Crystal; Symmetry; Case; Functional; Remark; Result
Mo3Si; Pm-3n; randomly placed Mo vacancies, 6.2 per 100 lattice sites, or 8% of the Mo sites; r2SCAN on PBEsol geometries; -; electronic density of states at the Fermi energy, N(E_F) 0.51 states/(eV atom)
the gas-phase dissociative ionization e⁻ + IrH2F2 → IrH2F⁺ + F + 2 e⁻; -; -; B2GP-PLYP-D3(BJ)//ωB97X-D3(BJ); not checked against measurements; thermodynamic threshold (T = 0 K) 13.61 eV